{"compound": "orthorhombic PdS2", "system": "two-dimensional crystal, number of layers: 2", "method": "rev-vdW-DF2", "valence band maximum below the vacuum level [eV]": 5.4}
{"compound": "RbKNaSb", "space_group": "P-3m1", "system": "(10-10) surface, 4.9 Å film", "method": "MS1", "valence band maximum below the vacuum level [eV]": 1.8}
{"compound": "Li3OsO4", "space_group": "C2/m, no. 12", "system": "(010) facet, 5.8 Å thick film", "method": "HSE", "remark": "not the ground state; doubtful", "valence band maximum below the vacuum level [eV]": 5.8}
{"compound": "ordered Mg0.4Cd0.6Se0.6Te0.4", "space_group": "R3m, no. 160", "system": "(11-20) facet, 4.4 Å thick film", "method": "r²SCAN", "valence band maximum below the vacuum level [eV]": 6.0}